non-crystalline HfO2 with 6.7 surface OH groups per square nanometer, tris(methylcyclopentadienyl)yttrium adsorbed on a full inhibitor layer of (dimethylamino)trimethylsilane (bound by SiMe3(NMe2) + H* → SiC3H9* + C2H7N; 2.5 per nm²), less one molecule per cell,, 1.19 nm² cell, gas at 10 Pa by transition-state theory on r2SCAN+rVV10 (remark: not checked against measurements; one patch of a glass that a learned potential made; with estimated vibrations) -> common logarithm of the fraction of sites occupied by the intact molecule at equilibrium at 250 °C, disregarding reactions -4.7